## Ru60Al15C25 (amorphous), quenched from the melt
PBEsol results
remark: some light atoms bonded to each other; not fully relaxed; a learned potential made the glass
minimum Al–Al interatomic distance: 2.60 Å
shortest Al–C distance: 2.07 Å
shortest Al–Ru distance: 2.41 Å
minimum C–C interatomic distance: 1.43 Å
shortest C–Ru distance: 1.89 Å
minimum Ru–Ru interatomic distance: 2.37 Å

## amorphous Ru60Al15N25, melt-quenched
PBEsol results
remark: its elements have begun to separate, so it may depend on the cell's size; a learned potential made the glass
minimum Al–Al interatomic distance: 2.55 Å
shortest Al–N distance: 1.79 Å
shortest Al–Ru distance: 2.37 Å
minimum N–N interatomic distance: 2.43 Å
shortest N–Ru distance: 1.83 Å
minimum Ru–Ru interatomic distance: 2.37 Å